Calculated properties

Q: What does r2SCAN give for diffusion of the Si self-interstitial along the coincidence interface of tetragonal WSi2(110) with Ta-terminated WC-type TaN(0001) (coincidence-site match of 4:9 surface cells, θ = 0.2°, TaN strain 3.1%, 2.3%) (remark: this method missed its lab check; an idealized interface)?
A: The migration barrier in the easiest direction minus the bulk's, plus the segregation energy is -2.06 eV.